Computed values

Crystal & Symmetry & Theory & IP [eV] \\
\hline
Ta$_2$Pt$_3$Se$_8$(110) surface & Pbam, No. 55 & DFT-r2SCAN & 5.21 \\